Formula	Method	Interface energy [J/m²]
ErAu on Ga2AsSb(001)	r²SCAN	-0.15
YPb3 on ZnO(000-1)	r²SCAN	-2.01
MgEr in contact with AlGaN2(000-1)	r²SCAN	-1.64
MoN on β-Ga2O3(-201)	r²SCAN	1.27
Tl in contact with Ga2AsSb(110)	r²SCAN	0.42
Gd5Si3 in contact with GaN(000-1)	r²SCAN	0.26